First-principles data

1. In2B2NAs3 (Amm2, No. 38), pressurized to 9 GPa: DFT (PBEsol) density of electronic states g(E) within roughly 0.2 eV on either side of the Fermi level 0.399 states/eV per atom
2. Fe5PtPdNi3 (Amm2): r2SCAN meta-GGA density of electronic states g(E) within roughly 0.2 eV on either side of the Fermi level 0.594 states/eV per atom, spin polarisation near the Fermi level -56.23 %, maximum local spin moment 3.128 Bohr magnetons